DFT results

[B2GP-PLYP-D3(BJ)//ωB97X-D3(BJ)] the gas-phase ion-pair formation e⁻ + MnCp(CO)(NH3) → Mn(CO)(NH3)⁺ + Cp⁻ + e⁻ (remark: not checked against measurements; a ground state's spin is unsure; spin-contaminated): thermodynamic threshold (T = 0 K) = 6.79 eV
[HSE06 ΔSCF] Al2O3 on In-terminated InP(001), O atom (bonded to 2 Al at 1.80 to 1.81 Å and 1 In at 2.25 Å; 2.3 Å from the defect's centre; 1.1 Å into the amorphous Al2O3 from the interface) at an In dangling bond (backed by two P and one O) (charge +1; 0.6 Å into the InP from the interface) in a stack (remark: atoms' shifts narrowly missed their lab check; one small model of the interface; the defect has rebonded away from its first site): O 1s chemical shift relative to the same atom in the absence of the defect = 0.64 eV
[r2SCAN] diffusion of the Al self-interstitial along the coincidence interface of RuAl(110) with Si-terminated 3C-SiC(111), near-coincidence 13:20 cell, rotated through 16.1°, SiC layer under 0.8% and -1.3% in-plane strain (remark: this method missed its lab check; an idealized interface; the defect's lowest form includes an antisite, and might come apart; a path might leave an antisite behind): migration barrier along [001] = 2.64 eV, migration barrier along [1-10] = 2.64 eV, lowest-direction migration energy relative to bulk = 2.11 eV, migration barrier in the easiest direction minus the bulk's, plus the segregation energy = -1.09 eV
[HISS] chlorine substituting for oxygen in amorphous indium zinc oxide with In:Zn = 1:5 (remark: a learned potential made the glass; not checked against measurements; some sites trap no further electrons; some of its traps are shallow in r2SCAN, and may ionise in a larger cell): std. dev. of the charge-state transition level ε(+1/-1) over sites = 0.50 eV
[rev-vdW-DF2] dissociation of adsorbed Ti(CH3)Cl into adsorbed Ti(CH3) and Cl on the Si/Ti-terminated Ti5Si3(0001) surface (remark: this method missed its lab check; the program warned about an electronic state): forward barrier E_a,fwd, referenced to the adsorbed reactant = 0.41 eV
[r2SCAN] Cu [Fm-3m], Co-S pair (Co on Cu's site and S on Cu's site), 108-site supercell, 2.36 Å apart, on lattice sites 2.53 Å apart, sharing 4 host neighbours: shortest sulfur-copper distance = 2.51 Å, S off-site displacement = 0.16 Å
[r2SCAN] 4H-SiC, pair made of a carbon-on-silicon antisite defect and fluorine at the carbon position, hk pair with h on the Si sublattice and k on the C sublattice, net magnetic moment 1 μB when the charge is 0 and 0 μB when it is -1 (remark: from an extrapolated curve; such barriers missed their lab check, and real ones can be far lower): classical thermal barrier for hole capture from the 1D configuration-coordinate model, starting charge state -1 = 1.01 eV
[rev-vdW-DF2] RuCpEt(CO)2 adsorbed on bare θ-TaN(0001), ending in Ta, non-dissociative adsorption, θ = 1.12 nm⁻² (remark: partly dissociated, with a bond stretched by over 18%; the surface is metastable, as it has a lower form; at best metastable, as a reacted form is lower in r2SCAN+rVV10): shortest bond length between an Ru atom of the adsorbate and an Ta atom of the surface = 2.71 Å
[PBEsol] W replacing Co at the coincident-site interface formed by Si-terminated CoSi2(111) and β-Si3N4(0001), 0.49 nm² of interface per solute atom, surface cell ratio 4:1, relative rotation 0°, residual Si3N4 strain -1.2% / -1.2% (remark: not checked against measurements; an idealized interface, with no sites tried inside the Si3N4; depends on the coverage, as the cell is narrow): segregation energy from its most stable form, off the lattice sites beside an empty Co site, in bulk CoSi2 (negative if bound) (most stable site) = -1.00 eV
[HSE06-D3(BJ)//r²SCAN+rVV10] MnCl2(10-14), reaction Mn(CH3CN)2* + 2 Cl* → Mn vacancy + MnCl2(CH3CN)2(g) at a top Mn atom (originally bonded to 5 Cl), in-plane supercell area: 1.58 nm2 (remark: not checked against measurements; a state may be metastable): energy cost of releasing the etch product from the surface into the gas phase = 2.88 eV
[DD-PBE0] F on O's site in amorphous In-Ga-Zn oxide (In:Ga:Zn = 1:2:1), at an O site originally bonded to Zn at 1.99 Å, In at 2.16 Å, Ga at 2.18 Å, In at 2.23 Å (remark: a learned potential made the glass; not checked against measurements; one site in one model): Fermi level, counted upwards from the conduction band minimum, at which the ion takes two electrons and parts into a neutral O vacancy and a distant ion (charge +1) = -0.11 eV
[HSE06] monoclinic ZrO2 [P21/c], interstitial Co, in the lowest form on its migration path (remark: a rival form or path lies close; the supercell may bias an open shell's anisotropy; not checked against measurements): algebraically smallest eigenvalue of P_ij, the elastic dipole tensor, in the +2 charge state with E_F at the valence-band edge (positive if the crystal expands) = 1.0 eV, intermediate principal value of the force dipole tensor (elastic dipole, positive for dilation of the crystal) in the +2 charge state, E_F at the valence band top = 8.0 eV, highest principal component of the elastic dipole tensor, P_max (charge state +2, Fermi level at the valence band maximum, positive for expansion of the host) = 12.5 eV
[r²SCAN ΔSCF on r²SCAN+rVV10 geometries] bare (111)-oriented aluminum surface, surface Al atom (bonded to 6 Al, and to Cl of the adsorbate; 0.3 Å above the adsorbate-free surface's top heavy atom) beside the adsorbed product of the step AlCl3 → AlCl2* + Cl*, surface coverage 0.91 nm⁻² (remark: its lab check passed, but had no case like this; the product may have lower forms): Al 2p3/2 BE (vs. E_F, one-point calibration to experiment) = 73.02 eV, binding energy offset of the aluminum 2p3/2 photoemission peak from the substrate's own peak = 0.37 eV, initial-state term of ΔE_B(Al 2p3/2) relative to the substrate line = 0.26 eV, core-hole screening contribution to the Al 2p3/2 BE shift relative to the substrate signal = 0.11 eV
[r2SCAN] amorphous oxide of Ga and Zn in the atomic ratio 2:1, Ga atom (bonded to 5 O; to 4 O without the defect; 2.57 Å from the defect) at an O vacancy holding two H (charge +2; as one H on metal and a hydroxyl; the missing O was bonded to 2 Ga and 1 Zn; nearest metals Zn at 1.7 Å, Ga at 1.8 Å, Ga at 3.1 Å, Ga at 3.3 Å and Ga at 3.3 Å) (remark: not checked against measurements; a learned potential made the glass; includes a lasting rearrangement of the glass; without the cell's charged background, about 0.2 eV higher per unit of positive charge; with the core hole its sign may differ): initial-state Ga 1s core-level shift (CLS) from the mean Ga binding energy in the defect-free film = 0.24 eV, initial-state Ga 1s core-level binding energy shift relative to the same atom in the defect-free structure = 0.48 eV
[RPBE on r²SCAN geometries] MoP [P-6m2], Re on Mo's site, rich limits set by the pure elements or spontaneous vacancies, ignoring other compounds (remark: not checked against measurements): solution energy of Re under Mo-rich conditions, relative to bulk Re = 0.86 eV, solution energy of Re under P-rich conditions, relative to bulk Re = -0.40 eV
[PBEsol] single Mo adatom on the Ta(110) surface alloy with 25 at.% Bi in the outermost layer (remark: not checked against measurements; the adatom is metastable, as it's lower once it enters or rearranges the surface; it may sink or react before it hops; the adatom is partly embedded, or the surface buckles under it; the added element's arrangement is assumed): exchange diffusion barrier with a surface atom = 0.381 eV
[harmonic transition-state theory on optB88-vdW//rev-vdW-DF2] CH2NH* → CH2N* + H* on the Al-terminated Ni2Al3(10-11) surface (remark: the same calculation in rev-vdW-DF2 missed its lab check on barriers; the surface itself rearranges): decadic logarithm of the forward rate coefficient in s⁻¹ at 200 °C = -1.9, decadic logarithm of the forward rate coefficient in s⁻¹ at 300 °C = 0.8, decadic logarithm of the forward rate coefficient in s⁻¹ at 400 °C = 2.7, log₁₀(k_−1/s⁻¹), reverse step, per site with θ = 1 for each reacting adsorbate, T = 300 °C = -1.9, log10 of the reaction probability per gas-surface collision at 300 °C = 0.0
[r²SCAN on HSE06 geometries] ZrSiO4 [I41/amd], pair made of phosphorus at the silicon position and phosphorus at the silicon position, charge +1, spin 1/2, about Cs symmetry, nucleus: Si with 4 O at 1.61 to 1.63 Å, 3.65 Å from the atom with the most spin, mean of 2 alike (remark: this charge is never the stable one): atomic spin population (Voronoi partitioning) = 0.005 electrons
[r²SCAN+rVV10] hydroxyl-covered (0001) face of alpha-Al2O3 with 15.3 bridged OH groups/nm², band of the symmetric Mo-F stretch of F bonded to Mo (one mode per cell) at the reacting site after the step O-MoF5* + H2O → O-MoF4(OH)* + HF (earlier: MoF6 binds at O-H and loses F as HF), slab model with a cell area of 1.4 nm² (remark: the product may have lower forms; less sure, as it couples to atoms that were held): portion of the band attributable to the stated motion = 55 %
[r²SCAN+rVV10] AgCl(100), top Ag atom (originally bonded to 4 Cl) carrying 1 CO, 1.81 nm² cell (remark: the whole slab distorted, so it may not be the real surface): atoms-in-molecules (AIM) Bader charge of Ag = 0.64 e, total Bader charge of the ligands = 0.04 e, outward displacement Δz of the silver atom = 0.33 Å, d_min(Ag–surface) = 2.54 Å, residual coordination number of the Ag atom to the surface = 3
[LAK with a full core hole on r²SCAN geometries] In-Ga-Zn oxide (amorphous, 2:3:1 metal atomic ratio), O atom (neighbours Zn at 1.96 Å (which has 4 O), Zn at 2.02 Å (4 O), In at 2.15 Å (5 O), In at 2.20 Å (5 O)), pristine, quenched model 1, 1 eV broadening, energies calibrated against the measured ZnO peak (remark: such values missed their lab check; a learned potential made the glass): oxygen K-edge XAS onset (0.25 Mb cross-section threshold) = 531.74 eV, centroid energy of the O K-edge absorption spectrum between 528 and 548 eV = 538.58 eV, O K-edge XANES peak energy (peak 1 of 3) = 532.9 eV, absorption peak position E_peak at the O K edge (peak 2 of 3) = 535.2 eV, O K-edge XANES peak position (peak 3 of 3) = 545.9 eV
[r2SCAN] amorphous oxide of In and Ga in the atomic ratio 2:1, Ga atom (neighbours O at 1.83, 1.84 and 1.86 Å; H at 1.61 Å; nearest metal Ga at 3.06 Å; 1.61 Å from the defect) at an O vacancy holding two H (charge +2; as one H on metal and a hydroxyl; the missing O was bonded to 2 In and 2 Ga; nearest metals Ga at 1.8 Å, Ga at 1.9 Å, In at 2.7 Å, In at 3.2 Å and Ga at 3.5 Å) (remark: such values missed their lab check; a learned potential made the glass; includes a lasting rearrangement of the glass): ⁷¹Ga quadrupolar coupling constant C_Q = 13.2 MHz, asymmetry parameter η of the electric field gradient tensor = 0.52
[rev-vdW-DF2 on r²SCAN+rVV10 geometries] amorphous Na2Si2O5, reaction Si-O + HF → Si-F + H-O of one molecule with one Si-O bond, mean over 3 typical bonds (remark: barely checked against measurements; a learned potential made the glass; probably about 0.2 eV too low, to judge by coupled cluster on molecules; the search is unsure in glasses with a metal; includes the molecule's move from another atom, where it may react more easily; at some sites a higher saddle may lie on the way): activation barrier ΔE‡ referenced to the molecule's most stable precursor state at the bond = 1.42 eV
[LAK on r²SCAN geometries] amorphous In2O3, O atom (bonded to 4 In at 2.11 to 2.23 Å), defect-free, quenched sample 5 (remark: such values missed their lab check; a learned potential made the glass): NQCC C_Q for ¹⁷O = -2.49 MHz
[HSE06 on r²SCAN+rVV10 geometries] a CuInP2S6-type monolayer of AgBiP2Se6, relaxed from a polar start, dipole pointing up (remark: not checked against measurements): computed bandgap energy = 2.35 eV
[HSE06 on r²SCAN geometries] amorphous oxide of In and Ga in the atomic ratio 1:2, O atom (bonded to 2 In and 2 Ga; 2.82 Å from the defect) at interstitial H (charge +1; as a hydroxyl; nearest metals Ga at 2.4 Å, In at 2.6 Å, Ga at 3.1 Å, Ga at 3.2 Å and In at 3.2 Å) (remark: such values missed their lab check; a learned potential made the glass; includes a lasting rearrangement of the glass): NQCC C_Q for ¹⁷O = 2.08 MHz
[HSE06 ΔSCF] amorphous Al2O3 on amorphous InGa3Zn2O8, Ga atom (bonded to 3 O at 2.00 to 2.21 Å; 1.8 Å from the defect's centre; 0.9 Å into the amorphous Al2O3 from the interface) at an O vacancy (charge 0; 1.9 Å into the amorphous Al2O3 from the interface) in a stack (remark: atoms' shifts narrowly missed their lab check; one small model of the interface; includes this model's interface dipole): ΔE_B(Ga 2p) referenced to the average line position inside the a-InGa3Zn2O8 layer without the defect = -0.53 eV
[r2SCAN] In-Ga-Zn oxide (amorphous, 2:1:1 metal atomic ratio), In atom (bonded to 5 O; 3.98 Å from the defect) at an O vacancy holding one H (charge -1; as H on metal; the missing O was bonded to 1 In, 2 Ga and 1 Zn; nearest metals Ga at 1.6 Å, Ga at 1.6 Å, Zn at 2.1 Å, In at 2.1 Å and In at 3.7 Å) (remark: such values missed their lab check, which had only other elements; a learned potential made the glass; it may ionize in a larger cell; metals trap two of the electrons, and in HSE06 such forms are almost never as stable as charge +1): ¹¹⁵In nuclear quadrupole coupling constant (C_Q) = 222 MHz, asymmetry parameter η of the electric field gradient tensor = 0.59
[r²SCAN on HSE06 geometries] diamond cubic Si [Fd-3m], Au on Si's site next to interstitial Na, charge +1, spin 1/2, about Cs symmetry, nucleus: Si with 3 Si at 2.28 to 2.47 Å, 1 Au at 2.49 Å and 1 Na at 2.57 Å, 3.84 Å from the atom with the most spin (remark: the ground state is unsure): atomic spin population (Voronoi partitioning) = -0.011 electrons
[HSE06] F on O's site in amorphous Ga2O3, mean over 8 sites with 2 Ga around the defect's anion (remark: a learned potential made the glass; not checked against measurements; a lower hop is often missed; one hop doesn't show how mobile it is): lowest energy barrier for one F jump between sites at charge state +1 = 1.61 eV
[LAK on r²SCAN geometries] In-Ga-Zn oxide (amorphous, 3:2:1 metal atomic ratio), O atom (bonded to 2 Ga and 1 Zn; 2.64 Å from the defect) at an O vacancy holding one H (charge -1; as H on metal; the missing O was bonded to 1 In, 1 Ga and 2 Zn; nearest metals Ga at 1.8 Å, Zn at 1.8 Å, In at 2.4 Å, Zn at 2.4 Å and Ga at 2.6 Å) (remark: such values missed their lab check; a learned potential made the glass; it may ionize in a larger cell; metals trap two of the electrons, and in HSE06 such forms are almost never as stable as charge +1): NQCC C_Q for ¹⁷O = 4.65 MHz
[r²SCAN+rVV10] H-precovered GaN(000-1), neutral Sb atom on N's site, three out of four top-layer atoms carry H, 1.05 nm² simulation cell (remark: this method missed its lab check; includes a rearrangement of the surface): segregation energy from the fifth atomic layer to a covered site in the top atomic layer (negative if favorable) = -2.69 eV, threefold-site surface segregation energy relative to the fifth atomic layer (negative if favorable) = -4.74 eV, third-atomic-layer segregation energy referenced to the fifth atomic layer (negative if exothermic) = -0.68 eV